Relaxed structures from a DFT study of the reaction Si2H6(g) → SiH3* + SiH3* (dissociative adsorption; SiH3 goes to the C atom and SiH3 to the Si atom) at an atom of a step's edge and the lower terrace's nearest (bare Si and bare C) on otherwise H-covered 4H-SiC(000-1) with bilayer steps

They can include metastable forms and reference structures, such as a clean host or a free molecule. Learned potentials proposed many of the starting structures, and made any amorphous part.

A slab (C80H76Si82), relaxed in r2SCAN+rVV10 with the first 96 atoms held:
238
Lattice="12.2996 0 0 0 21.3035 0 0 0 25" pbc="T T F"
H 0 0 6
H 3.075 0 6
H 6.15 0 6
H 9.225 0 6
H 1.537 2.663 6
H 4.612 2.663 6
H 7.687 2.663 6
H 10.762 2.663 6
H 0 5.326 6
H 3.075 5.326 6
H 6.15 5.326 6
H 9.225 5.326 6
H 1.537 7.989 6
H 4.612 7.989 6
H 7.687 7.989 6
H 10.762 7.989 6
H 0 10.652 6
H 3.075 10.652 6
H 6.15 10.652 6
H 9.225 10.652 6
H 1.537 13.315 6
H 4.612 13.315 6
H 7.687 13.315 6
H 10.762 13.315 6
H 0 15.978 6
H 3.075 15.978 6
H 6.15 15.978 6
H 9.225 15.978 6
H 1.537 18.641 6
H 4.612 18.641 6
H 7.687 18.641 6
H 10.762 18.641 6
Si 0 0 7.49
Si 3.075 0 7.49
Si 6.15 0 7.49
Si 9.225 0 7.49
Si 1.537 2.663 7.49
Si 4.612 2.663 7.49
Si 7.687 2.663 7.49
Si 10.762 2.663 7.49
Si 0 5.326 7.49
Si 3.075 5.326 7.49
Si 6.15 5.326 7.49
Si 9.225 5.326 7.49
Si 1.537 7.989 7.49
Si 4.612 7.989 7.49
Si 7.687 7.989 7.49
Si 10.762 7.989 7.49
Si 0 10.652 7.49
Si 3.075 10.652 7.49
Si 6.15 10.652 7.49
Si 9.225 10.652 7.49
Si 1.537 13.315 7.49
Si 4.612 13.315 7.49
Si 7.687 13.315 7.49
Si 10.762 13.315 7.49
Si 0 15.978 7.49
Si 3.075 15.978 7.49
Si 6.15 15.978 7.49
Si 9.225 15.978 7.49
Si 1.537 18.641 7.49
Si 4.612 18.641 7.49
Si 7.687 18.641 7.49
Si 10.762 18.641 7.49
C 0 1.775 8.117
C 3.075 1.775 8.117
C 6.15 1.775 8.117
C 9.225 1.775 8.117
C 1.537 4.438 8.117
C 4.612 4.438 8.117
C 7.687 4.438 8.117
C 10.762 4.438 8.117
C 0 7.101 8.117
C 3.075 7.101 8.117
C 6.15 7.101 8.117
C 9.225 7.101 8.117
C 1.537 9.764 8.117
C 4.612 9.764 8.117
C 7.687 9.764 8.117
C 10.762 9.764 8.117
C 0 12.427 8.117
C 3.075 12.427 8.117
C 6.15 12.427 8.117
C 9.225 12.427 8.117
C 1.537 15.09 8.117
C 4.612 15.09 8.117
C 7.687 15.09 8.117
C 10.762 15.09 8.117
C 0 17.753 8.117
C 3.075 17.753 8.117
C 6.15 17.753 8.117
C 9.225 17.753 8.117
C 1.537 20.416 8.117
C 4.612 20.416 8.117
C 7.687 20.416 8.117
C 10.762 20.416 8.117
Si 0 1.779 10.003
Si 3.074 1.766 9.992
Si 6.155 1.768 9.991
Si 9.227 1.777 10.003
Si 1.533 4.439 9.996
Si 4.615 4.412 9.983
Si 7.695 4.432 9.99
Si 10.763 4.443 10
Si 3.067 7.098 10.015
Si 6.134 7.08 10.046
Si 9.221 7.108 10.001
Si 12.291 7.111 9.994
Si 1.538 9.769 9.997
Si 4.622 9.756 10.017
Si 7.685 9.759 10.011
Si 10.765 9.771 9.997
Si 0.002 12.432 9.997
Si 3.079 12.426 9.999
Si 6.151 12.43 9.996
Si 9.227 12.431 9.994
Si 1.54 15.095 10.007
Si 4.614 15.095 10.007
Si 7.689 15.096 10.007
Si 10.764 15.097 10.006
Si 0.002 17.75 10.012
Si 3.076 17.75 10.012
Si 6.151 17.75 10.012
Si 9.226 17.751 10.012
Si 1.537 20.422 9.985
Si 4.614 20.422 9.986
Si 7.689 20.422 9.985
Si 10.763 20.423 9.985
C 1.537 0.887 10.589
C 4.614 0.888 10.587
C 7.69 0.886 10.589
C 10.764 0.889 10.591
C 3.07 3.535 10.572
C 6.164 3.537 10.558
C 0 3.555 10.593
C 9.229 3.552 10.591
C 1.52 6.219 10.571
C 7.688 6.203 10.587
C 10.758 6.22 10.584
C 0.002 8.882 10.631
C 3.076 8.879 10.629
C 9.229 8.884 10.623
C 1.539 11.544 10.627
C 4.618 11.534 10.634
C 7.688 11.545 10.617
C 10.764 11.544 10.628
C 0.002 14.205 10.627
C 3.079 14.2 10.628
C 6.151 14.203 10.627
C 9.227 14.206 10.625
C 0.001 19.539 10.566
C 3.076 19.539 10.566
C 6.151 19.539 10.566
C 9.226 19.539 10.566
C 4.581 6.171 10.686
C 6.156 8.846 10.695
C 1.539 16.872 10.662
C 4.614 16.873 10.662
C 7.689 16.874 10.662
C 10.764 16.875 10.661
H 1.543 0.883 11.69
H 4.615 0.887 11.688
H 7.684 0.883 11.69
H 10.763 0.883 11.692
H 3.056 3.487 11.669
H 6.184 3.515 11.652
H 0.002 3.56 11.694
H 9.223 3.56 11.692
H 1.486 6.215 11.667
H 7.71 6.171 11.686
H 10.762 6.207 11.684
H 0 19.586 11.659
H 3.075 19.586 11.66
H 6.151 19.586 11.66
H 9.226 19.586 11.659
Si 4.333 5.694 12.495
Si 0.007 8.9 12.513
Si 3.051 8.923 12.507
Si 9.238 8.92 12.497
Si 4.622 11.529 12.525
Si 10.769 11.549 12.519
Si 1.535 11.558 12.517
Si 7.705 11.581 12.5
Si 0.002 14.204 12.515
Si 3.082 14.193 12.517
Si 6.151 14.198 12.516
Si 9.235 14.21 12.513
Si 6.21 8.891 12.623
Si 1.542 16.863 12.563
Si 4.615 16.863 12.563
Si 7.689 16.865 12.563
Si 10.767 16.874 12.562
H 2.933 5.351 12.83
H 5.105 4.482 12.86
H 2.883 7.55 13.03
H 9.208 7.514 13.005
H 0.022 7.504 13.052
C 4.612 9.742 13.146
C 1.528 9.797 13.116
C 7.74 9.845 13.11
C 10.774 9.769 13.118
C 0.001 12.436 13.114
C 3.084 12.419 13.116
C 6.155 12.425 13.113
C 9.24 12.447 13.108
C 1.544 15.071 13.113
C 4.616 15.074 13.115
C 7.691 15.075 13.112
C 10.769 15.088 13.112
C 0.007 17.629 13.309
C 3.078 17.623 13.31
C 6.152 17.624 13.31
C 9.227 17.628 13.309
H 0.017 18.719 13.302
H 3.078 18.713 13.301
H 6.15 18.714 13.301
H 9.221 18.719 13.302
H 4.726 6.701 13.483
H 6.95 5.79 13.924
H 1.537 9.783 14.215
H 4.557 9.769 14.244
H 10.762 9.761 14.217
H 7.797 9.866 14.207
H 0.003 12.437 14.215
H 3.077 12.424 14.216
H 6.171 12.426 14.213
H 9.224 12.442 14.209
H 1.541 15.057 14.214
H 4.616 15.059 14.215
H 7.693 15.06 14.213
H 10.767 15.069 14.212
Si 6.679 7.21 14.275
H 0.003 17.324 14.365
H 3.078 17.32 14.366
H 6.152 17.321 14.366
H 9.229 17.324 14.365
H 7.895 7.681 15.01
H 5.596 7.253 15.3

A slab (C80H76Si82), relaxed in r2SCAN+rVV10 with the first 96 atoms held:
238
Lattice="12.2996 0 0 0 21.3035 0 0 0 25" pbc="T T F"
H 0 0 6
H 3.075 0 6
H 6.15 0 6
H 9.225 0 6
H 1.537 2.663 6
H 4.612 2.663 6
H 7.687 2.663 6
H 10.762 2.663 6
H 0 5.326 6
H 3.075 5.326 6
H 6.15 5.326 6
H 9.225 5.326 6
H 1.537 7.989 6
H 4.612 7.989 6
H 7.687 7.989 6
H 10.762 7.989 6
H 0 10.652 6
H 3.075 10.652 6
H 6.15 10.652 6
H 9.225 10.652 6
H 1.537 13.315 6
H 4.612 13.315 6
H 7.687 13.315 6
H 10.762 13.315 6
H 0 15.978 6
H 3.075 15.978 6
H 6.15 15.978 6
H 9.225 15.978 6
H 1.537 18.641 6
H 4.612 18.641 6
H 7.687 18.641 6
H 10.762 18.641 6
Si 0 0 7.49
Si 3.075 0 7.49
Si 6.15 0 7.49
Si 9.225 0 7.49
Si 1.537 2.663 7.49
Si 4.612 2.663 7.49
Si 7.687 2.663 7.49
Si 10.762 2.663 7.49
Si 0 5.326 7.49
Si 3.075 5.326 7.49
Si 6.15 5.326 7.49
Si 9.225 5.326 7.49
Si 1.537 7.989 7.49
Si 4.612 7.989 7.49
Si 7.687 7.989 7.49
Si 10.762 7.989 7.49
Si 0 10.652 7.49
Si 3.075 10.652 7.49
Si 6.15 10.652 7.49
Si 9.225 10.652 7.49
Si 1.537 13.315 7.49
Si 4.612 13.315 7.49
Si 7.687 13.315 7.49
Si 10.762 13.315 7.49
Si 0 15.978 7.49
Si 3.075 15.978 7.49
Si 6.15 15.978 7.49
Si 9.225 15.978 7.49
Si 1.537 18.641 7.49
Si 4.612 18.641 7.49
Si 7.687 18.641 7.49
Si 10.762 18.641 7.49
C 0 1.775 8.117
C 3.075 1.775 8.117
C 6.15 1.775 8.117
C 9.225 1.775 8.117
C 1.537 4.438 8.117
C 4.612 4.438 8.117
C 7.687 4.438 8.117
C 10.762 4.438 8.117
C 0 7.101 8.117
C 3.075 7.101 8.117
C 6.15 7.101 8.117
C 9.225 7.101 8.117
C 1.537 9.764 8.117
C 4.612 9.764 8.117
C 7.687 9.764 8.117
C 10.762 9.764 8.117
C 0 12.427 8.117
C 3.075 12.427 8.117
C 6.15 12.427 8.117
C 9.225 12.427 8.117
C 1.537 15.09 8.117
C 4.612 15.09 8.117
C 7.687 15.09 8.117
C 10.762 15.09 8.117
C 0 17.753 8.117
C 3.075 17.753 8.117
C 6.15 17.753 8.117
C 9.225 17.753 8.117
C 1.537 20.416 8.117
C 4.612 20.416 8.117
C 7.687 20.416 8.117
C 10.762 20.416 8.117
Si -0.001 1.778 10.003
Si 3.073 1.766 9.988
Si 6.15 1.769 9.992
Si 9.225 1.778 10.003
Si 1.53 4.438 9.994
Si 4.613 4.425 9.996
Si 7.689 4.436 9.995
Si 10.761 4.442 10
Si 3.077 7.094 10.029
Si 6.144 7.095 10.033
Si 9.224 7.106 10
Si 12.297 7.107 9.998
Si 1.536 9.766 9.996
Si 4.613 9.766 9.996
Si 7.691 9.767 9.995
Si 10.763 9.766 10
Si 0 12.428 9.997
Si 3.076 12.426 9.999
Si 6.151 12.426 9.999
Si 9.227 12.429 9.997
Si 1.539 15.092 10.008
Si 4.613 15.092 10.008
Si 7.688 15.093 10.008
Si 10.763 15.095 10.007
Si 0.001 17.749 10.013
Si 3.075 17.748 10.013
Si 6.15 17.748 10.013
Si 9.225 17.749 10.013
Si 1.537 20.422 9.986
Si 4.612 20.421 9.986
Si 7.688 20.421 9.986
Si 10.762 20.423 9.986
C 1.537 0.888 10.589
C 4.611 0.887 10.587
C 7.687 0.887 10.589
C 10.762 0.889 10.591
C 3.068 3.538 10.555
C 6.153 3.537 10.571
C 9.224 3.554 10.592
C 12.297 3.553 10.592
C 1.529 6.214 10.578
C 7.691 6.211 10.583
C 10.761 6.219 10.584
C 0.001 8.878 10.632
C 3.076 8.88 10.623
C 6.151 8.882 10.621
C 9.225 8.879 10.632
C 1.537 11.54 10.627
C 4.614 11.534 10.633
C 7.69 11.542 10.626
C 10.763 11.54 10.629
C 0 14.201 10.627
C 3.076 14.198 10.629
C 6.15 14.198 10.629
C 9.226 14.202 10.627
C 0 19.538 10.566
C 3.074 19.537 10.567
C 6.15 19.537 10.567
C 9.225 19.538 10.566
C 4.603 6.187 10.723
C 1.538 16.87 10.663
C 4.613 16.869 10.663
C 7.687 16.87 10.663
C 10.763 16.872 10.662
H 3.063 3.468 11.648
H 1.545 0.888 11.69
H 4.609 0.887 11.688
H 7.682 0.883 11.69
H 10.762 0.883 11.692
H 6.167 3.507 11.667
H 0.001 3.559 11.692
H 9.222 3.559 11.693
H 1.502 6.199 11.675
H 7.713 6.189 11.681
H 10.763 6.205 11.684
H 0 19.585 11.66
H 3.075 19.585 11.66
H 6.15 19.584 11.66
H 9.225 19.585 11.66
Si 0.002 8.893 12.514
Si 3.035 8.896 12.498
Si 6.209 8.906 12.496
Si 9.229 8.898 12.515
Si 1.532 11.548 12.517
Si 4.616 11.505 12.525
Si 10.765 11.539 12.52
Si 7.702 11.557 12.516
Si -0.001 14.195 12.515
Si 3.081 14.18 12.517
Si 6.148 14.182 12.517
Si 9.231 14.198 12.515
Si 4.654 5.805 12.601
Si 1.541 16.853 12.564
Si 4.614 16.853 12.564
Si 7.687 16.854 12.564
Si 10.764 16.864 12.563
H 5.917 5.08 12.915
H 2.802 7.507 12.979
H 6.478 7.532 12.973
H 0.018 7.496 13.052
H 9.209 7.503 13.055
C 4.62 9.69 13.123
C 1.525 9.788 13.115
C 7.714 9.804 13.114
C 10.767 9.76 13.12
C 3.083 12.402 13.118
C 6.148 12.405 13.117
C 9.236 12.432 13.114
C 12.298 12.427 13.115
C 1.543 15.06 13.114
C 4.614 15.062 13.115
C 7.687 15.061 13.114
C 10.766 15.076 13.113
C 0.005 17.617 13.311
C 3.077 17.612 13.312
C 6.15 17.612 13.312
C 9.224 17.616 13.311
H 0.015 18.707 13.304
H 3.078 18.702 13.303
H 6.149 18.703 13.303
H 9.215 18.707 13.304
H 1.607 4.739 13.376
H 4.683 6.919 13.555
H 3.286 3.092 13.796
Si 3.029 4.563 13.778
H 4.619 9.706 14.223
H 1.536 9.774 14.214
H 7.698 9.786 14.213
H 10.766 9.758 14.219
H 0.001 12.429 14.215
H 3.073 12.41 14.218
H 6.158 12.413 14.218
H 9.23 12.433 14.215
H 1.54 15.047 14.215
H 4.614 15.048 14.216
H 7.689 15.049 14.215
H 10.765 15.06 14.213
H 0.002 17.313 14.367
H 3.077 17.309 14.368
H 6.15 17.309 14.368
H 9.226 17.312 14.366
H 3.156 5.035 15.188

A slab (C80H76Si82), relaxed in r2SCAN+rVV10 with the first 96 atoms held:
238
Lattice="12.2996 0 0 0 21.3035 0 0 0 25" pbc="T T F"
H 0 0 6
H 3.075 0 6
H 6.15 0 6
H 9.225 0 6
H 1.537 2.663 6
H 4.612 2.663 6
H 7.687 2.663 6
H 10.762 2.663 6
H 0 5.326 6
H 3.075 5.326 6
H 6.15 5.326 6
H 9.225 5.326 6
H 1.537 7.989 6
H 4.612 7.989 6
H 7.687 7.989 6
H 10.762 7.989 6
H 0 10.652 6
H 3.075 10.652 6
H 6.15 10.652 6
H 9.225 10.652 6
H 1.537 13.315 6
H 4.612 13.315 6
H 7.687 13.315 6
H 10.762 13.315 6
H 0 15.978 6
H 3.075 15.978 6
H 6.15 15.978 6
H 9.225 15.978 6
H 1.537 18.641 6
H 4.612 18.641 6
H 7.687 18.641 6
H 10.762 18.641 6
Si 0 0 7.49
Si 3.075 0 7.49
Si 6.15 0 7.49
Si 9.225 0 7.49
Si 1.537 2.663 7.49
Si 4.612 2.663 7.49
Si 7.687 2.663 7.49
Si 10.762 2.663 7.49
Si 0 5.326 7.49
Si 3.075 5.326 7.49
Si 6.15 5.326 7.49
Si 9.225 5.326 7.49
Si 1.537 7.989 7.49
Si 4.612 7.989 7.49
Si 7.687 7.989 7.49
Si 10.762 7.989 7.49
Si 0 10.652 7.49
Si 3.075 10.652 7.49
Si 6.15 10.652 7.49
Si 9.225 10.652 7.49
Si 1.537 13.315 7.49
Si 4.612 13.315 7.49
Si 7.687 13.315 7.49
Si 10.762 13.315 7.49
Si 0 15.978 7.49
Si 3.075 15.978 7.49
Si 6.15 15.978 7.49
Si 9.225 15.978 7.49
Si 1.537 18.641 7.49
Si 4.612 18.641 7.49
Si 7.687 18.641 7.49
Si 10.762 18.641 7.49
C 0 1.775 8.117
C 3.075 1.775 8.117
C 6.15 1.775 8.117
C 9.225 1.775 8.117
C 1.537 4.438 8.117
C 4.612 4.438 8.117
C 7.687 4.438 8.117
C 10.762 4.438 8.117
C 0 7.101 8.117
C 3.075 7.101 8.117
C 6.15 7.101 8.117
C 9.225 7.101 8.117
C 1.537 9.764 8.117
C 4.612 9.764 8.117
C 7.687 9.764 8.117
C 10.762 9.764 8.117
C 0 12.427 8.117
C 3.075 12.427 8.117
C 6.15 12.427 8.117
C 9.225 12.427 8.117
C 1.537 15.09 8.117
C 4.612 15.09 8.117
C 7.687 15.09 8.117
C 10.762 15.09 8.117
C 0 17.753 8.117
C 3.075 17.753 8.117
C 6.15 17.753 8.117
C 9.225 17.753 8.117
C 1.537 20.416 8.117
C 4.612 20.416 8.117
C 7.687 20.416 8.117
C 10.762 20.416 8.117
Si 0 1.778 10.003
Si 3.075 1.77 9.991
Si 6.15 1.77 9.991
Si 9.225 1.778 10.003
Si 1.537 4.436 9.994
Si 4.613 4.433 10.012
Si 7.689 4.436 9.993
Si 10.762 4.441 9.999
Si 0 7.104 9.998
Si 3.081 7.1 10.03
Si 6.143 7.099 10.032
Si 9.224 7.104 9.999
Si 1.533 9.768 9.991
Si 4.612 9.772 9.986
Si 7.692 9.768 9.991
Si 10.762 9.763 10
Si 3.074 12.426 9.998
Si 6.151 12.426 9.998
Si 9.226 12.426 9.998
Si 12.298 12.427 9.998
Si 1.537 15.091 10.008
Si 4.612 15.09 10.008
Si 7.687 15.091 10.008
Si 10.762 15.092 10.008
Si 0 17.748 10.014
Si 3.075 17.747 10.014
Si 6.15 17.747 10.014
Si 9.225 17.748 10.014
Si 1.537 20.421 9.986
Si 4.612 20.42 9.986
Si 7.688 20.421 9.986
Si 10.762 20.422 9.986
C 1.538 0.887 10.589
C 4.613 0.886 10.586
C 7.687 0.887 10.589
C 10.762 0.889 10.591
C 3.069 3.536 10.567
C 6.157 3.537 10.565
C 0 3.554 10.591
C 9.225 3.554 10.591
C 1.534 6.213 10.582
C 7.69 6.212 10.584
C 10.762 6.217 10.583
C 0.001 8.876 10.631
C 3.074 8.891 10.606
C 6.15 8.89 10.606
C 9.224 8.876 10.631
C 1.535 11.539 10.628
C 4.612 11.536 10.629
C 7.689 11.539 10.628
C 10.762 11.536 10.63
C -0.001 14.198 10.628
C 3.075 14.196 10.629
C 6.15 14.196 10.629
C 9.225 14.198 10.628
C 0 19.537 10.567
C 3.074 19.536 10.567
C 6.15 19.536 10.567
C 9.225 19.537 10.567
C 4.611 6.216 10.745
C 1.537 16.867 10.664
C 4.612 16.867 10.664
C 7.687 16.867 10.664
C 10.762 16.869 10.663
H 1.544 0.884 11.69
H 4.612 0.886 11.687
H 7.681 0.884 11.69
H 10.762 0.883 11.692
H 3.052 3.505 11.663
H 6.176 3.504 11.66
H 0.003 3.559 11.693
H 9.222 3.56 11.693
H 1.511 6.187 11.68
H 7.711 6.184 11.682
H 10.762 6.202 11.683
H 0 19.584 11.661
H 3.074 19.583 11.661
H 6.15 19.583 11.661
H 9.225 19.584 11.661
Si 3.041 8.899 12.471
Si 6.184 8.899 12.472
Si 9.226 8.88 12.513
Si 12.298 8.88 12.513
Si 1.531 11.534 12.518
Si 4.612 11.505 12.518
Si 7.694 11.534 12.517
Si 10.762 11.526 12.52
Si 3.078 14.174 12.517
Si 6.147 14.174 12.517
Si 9.227 14.183 12.516
Si 12.298 14.183 12.516
Si 4.585 5.804 12.642
Si 1.539 16.845 12.565
Si 4.612 16.845 12.565
Si 7.686 16.845 12.565
Si 10.762 16.852 12.564
H 5.737 4.886 12.888
H 3.367 4.976 12.873
H 2.884 7.482 12.893
H 6.335 7.483 12.898
H 0.011 7.481 13.044
H 9.215 7.481 13.044
C 4.612 9.693 13.111
C 10.762 9.746 13.121
C 1.527 9.765 13.114
C 7.698 9.765 13.114
C 3.079 12.394 13.117
C 6.146 12.394 13.117
C 9.229 12.412 13.117
C 12.296 12.412 13.117
C 1.54 15.051 13.115
C 4.612 15.052 13.116
C 7.685 15.051 13.115
C 10.762 15.061 13.115
C 0.002 17.605 13.313
C 3.076 17.603 13.313
C 6.149 17.603 13.313
C 9.223 17.605 13.313
H 0.008 18.696 13.303
H 3.076 18.693 13.303
H 6.149 18.693 13.303
H 9.217 18.696 13.303
H 1.551 9.75 14.213
H 4.611 9.715 14.209
H 7.675 9.75 14.212
H 10.762 9.745 14.22
H 3.075 12.402 14.217
H 6.15 12.402 14.217
H 9.226 12.417 14.217
H 12.298 12.417 14.217
H 1.538 15.04 14.216
H 4.612 15.04 14.217
H 7.687 15.04 14.216
H 10.762 15.048 14.215
H 0 17.303 14.369
H 3.075 17.301 14.37
H 6.149 17.301 14.37
H 9.225 17.303 14.369
Si 4.63 6.668 14.832
H 3.522 7.575 15.245
H 5.904 7.301 15.275
H 4.471 5.415 15.633

A slab (C80H76Si82), relaxed in r2SCAN+rVV10 with the first 96 atoms held:
238
Lattice="12.2996 0 0 0 21.3035 0 0 0 25" pbc="T T F"
H 0 0 6
H 3.075 0 6
H 6.15 0 6
H 9.225 0 6
H 1.537 2.663 6
H 4.612 2.663 6
H 7.687 2.663 6
H 10.762 2.663 6
H 0 5.326 6
H 3.075 5.326 6
H 6.15 5.326 6
H 9.225 5.326 6
H 1.537 7.989 6
H 4.612 7.989 6
H 7.687 7.989 6
H 10.762 7.989 6
H 0 10.652 6
H 3.075 10.652 6
H 6.15 10.652 6
H 9.225 10.652 6
H 1.537 13.315 6
H 4.612 13.315 6
H 7.687 13.315 6
H 10.762 13.315 6
H 0 15.978 6
H 3.075 15.978 6
H 6.15 15.978 6
H 9.225 15.978 6
H 1.537 18.641 6
H 4.612 18.641 6
H 7.687 18.641 6
H 10.762 18.641 6
Si 0 0 7.49
Si 3.075 0 7.49
Si 6.15 0 7.49
Si 9.225 0 7.49
Si 1.537 2.663 7.49
Si 4.612 2.663 7.49
Si 7.687 2.663 7.49
Si 10.762 2.663 7.49
Si 0 5.326 7.49
Si 3.075 5.326 7.49
Si 6.15 5.326 7.49
Si 9.225 5.326 7.49
Si 1.537 7.989 7.49
Si 4.612 7.989 7.49
Si 7.687 7.989 7.49
Si 10.762 7.989 7.49
Si 0 10.652 7.49
Si 3.075 10.652 7.49
Si 6.15 10.652 7.49
Si 9.225 10.652 7.49
Si 1.537 13.315 7.49
Si 4.612 13.315 7.49
Si 7.687 13.315 7.49
Si 10.762 13.315 7.49
Si 0 15.978 7.49
Si 3.075 15.978 7.49
Si 6.15 15.978 7.49
Si 9.225 15.978 7.49
Si 1.537 18.641 7.49
Si 4.612 18.641 7.49
Si 7.687 18.641 7.49
Si 10.762 18.641 7.49
C 0 1.775 8.117
C 3.075 1.775 8.117
C 6.15 1.775 8.117
C 9.225 1.775 8.117
C 1.537 4.438 8.117
C 4.612 4.438 8.117
C 7.687 4.438 8.117
C 10.762 4.438 8.117
C 0 7.101 8.117
C 3.075 7.101 8.117
C 6.15 7.101 8.117
C 9.225 7.101 8.117
C 1.537 9.764 8.117
C 4.612 9.764 8.117
C 7.687 9.764 8.117
C 10.762 9.764 8.117
C 0 12.427 8.117
C 3.075 12.427 8.117
C 6.15 12.427 8.117
C 9.225 12.427 8.117
C 1.537 15.09 8.117
C 4.612 15.09 8.117
C 7.687 15.09 8.117
C 10.762 15.09 8.117
C 0 17.753 8.117
C 3.075 17.753 8.117
C 6.15 17.753 8.117
C 9.225 17.753 8.117
C 1.537 20.416 8.117
C 4.612 20.416 8.117
C 7.687 20.416 8.117
C 10.762 20.416 8.117
Si 0 1.778 10.003
Si 3.075 1.769 9.993
Si 6.152 1.766 9.988
Si 9.226 1.778 10.003
Si 1.536 4.436 9.995
Si 4.612 4.426 9.997
Si 7.695 4.438 9.993
Si 10.763 4.442 10
Si 0 7.107 9.999
Si 3.08 7.095 10.032
Si 6.147 7.095 10.03
Si 9.227 7.107 9.998
Si 1.534 9.767 9.995
Si 4.611 9.766 9.995
Si 7.689 9.766 9.996
Si 10.762 9.766 10
Si 3.074 12.426 9.999
Si 6.149 12.425 9.999
Si 9.225 12.428 9.997
Si 12.297 12.429 9.997
Si 1.537 15.093 10.008
Si 4.612 15.092 10.008
Si 7.686 15.092 10.008
Si 10.761 15.095 10.007
Si 0 17.749 10.013
Si 3.075 17.748 10.013
Si 6.149 17.748 10.013
Si 9.224 17.749 10.013
Si 1.537 20.421 9.986
Si 4.613 20.421 9.986
Si 7.688 20.422 9.986
Si 10.762 20.423 9.986
C 1.537 0.887 10.589
C 4.614 0.887 10.587
C 7.688 0.888 10.589
C 10.762 0.889 10.591
C 3.072 3.537 10.571
C 6.157 3.538 10.554
C 0 3.554 10.592
C 9.228 3.553 10.591
C 1.533 6.211 10.583
C 7.695 6.214 10.578
C 10.763 6.218 10.583
C 0 8.879 10.632
C 3.073 8.883 10.62
C 6.149 8.88 10.622
C 9.224 8.878 10.632
C 1.535 11.542 10.626
C 4.611 11.534 10.633
C 7.687 11.54 10.627
C 10.761 11.54 10.629
C 3.075 14.198 10.629
C 6.148 14.197 10.629
C 9.224 14.201 10.627
C 12.298 14.202 10.627
C 0 19.538 10.566
C 3.075 19.537 10.567
C 6.15 19.537 10.567
C 9.225 19.538 10.566
C 4.62 6.188 10.724
C 1.537 16.87 10.663
C 4.612 16.869 10.663
C 7.686 16.869 10.663
C 10.761 16.872 10.662
H 6.163 3.469 11.647
H 1.543 0.883 11.69
H 4.617 0.889 11.688
H 7.68 0.887 11.69
H 10.762 0.883 11.692
H 3.058 3.508 11.668
H 0.003 3.559 11.693
H 9.223 3.559 11.692
H 1.51 6.19 11.681
H 7.721 6.198 11.675
H 10.761 6.205 11.683
H 0 19.585 11.66
H 3.075 19.585 11.66
H 6.15 19.585 11.661
H 9.225 19.585 11.66
Si 3.017 8.905 12.495
Si 6.189 8.894 12.497
Si 9.223 8.891 12.514
Si 12.296 8.896 12.515
Si 4.609 11.504 12.525
Si 7.693 11.547 12.517
Si 10.759 11.537 12.52
Si 1.524 11.555 12.516
Si 3.077 14.181 12.517
Si 6.144 14.18 12.517
Si 9.225 14.194 12.515
Si 12.294 14.197 12.515
Si 4.563 5.807 12.603
Si 1.538 16.853 12.564
Si 4.611 16.852 12.564
Si 7.684 16.852 12.564
Si 10.76 16.863 12.562
H 3.292 5.094 12.914
H 2.751 7.53 12.969
H 6.421 7.505 12.975
H 9.208 7.494 13.05
H 0.016 7.501 13.054
C 4.606 9.688 13.122
C 1.511 9.802 13.114
C 7.7 9.786 13.115
C 10.758 9.759 13.12
C 3.077 12.404 13.117
C 6.142 12.401 13.118
C 9.227 12.425 13.115
C 12.289 12.43 13.114
C 1.538 15.06 13.114
C 4.611 15.061 13.115
C 7.682 15.059 13.114
C 10.759 15.075 13.113
C 0.001 17.615 13.311
C 3.075 17.611 13.312
C 6.147 17.611 13.312
C 9.22 17.616 13.311
H 0.009 18.706 13.304
H 3.076 18.702 13.303
H 6.147 18.701 13.303
H 9.21 18.706 13.304
H 7.596 4.687 13.366
H 4.548 6.918 13.561
H 5.883 3.077 13.794
Si 6.173 4.541 13.775
H 4.606 9.701 14.222
H 1.528 9.783 14.213
H 7.688 9.772 14.214
H 10.759 9.757 14.219
H 3.068 12.412 14.217
H 6.151 12.41 14.218
H 9.224 12.428 14.216
H 12.295 12.432 14.215
H 1.536 15.048 14.215
H 4.611 15.048 14.216
H 7.685 15.047 14.215
H 10.76 15.059 14.214
H 3.075 17.308 14.368
H 6.148 17.308 14.368
H 9.223 17.312 14.367
H 12.298 17.311 14.367
H 6.064 5.017 15.184
